Computed values

When the rhodium interstitial in corundum (Al2O3) (charge +1, spin 1, about S6 symmetry, nucleus: Rh with 6 O at 2.15 Å and 2 Al at 2.24 Å, part of the defect and with the most spin) is calculated with DD-PBE0 on HSE06 geometries (remark: transition-metal guests' couplings missed their lab check; the orbital term is left out, and may be large), the isotropic ¹⁰³Rh hyperfine coupling a is 80.1 MHz and the axial ¹⁰³Rh hyperfine coupling b (A∥ = a + 2b) is 3.11 MHz.